When the initial uptake of (cyclopentadienyl)tris(dimethylamido)hafnium with no inhibitor on bare Cu(111) versus dried amorphous SiO2, with strained, exposed Si and 1.4 free OH per nm² (p_precursor = 10 Pa) is calculated with transition-state theory on optB88-vdW//r2SCAN+rVV10 (no better than guessing on published processes) (remark: r2SCAN+rVV10 missed its lab check on sticking probabilities; first steps on ideal surfaces, not a film's selectivity; one patch of a glass that a learned potential made; the slab has a lower form; this approach missed its lab check on selectivity; uptake on Cu(111) may be too high; uptake on dried SiO2 may be too high), the log10 of the uptake rate on Cu(111) over that on dried SiO2 (150 °C) is -0.1, the log10 of the uptake rate on Cu(111) over that on dried SiO2 (250 °C) is -0.8 and the log10 of the uptake rate on Cu(111) over that on dried SiO2 (350 °C) is -1.6.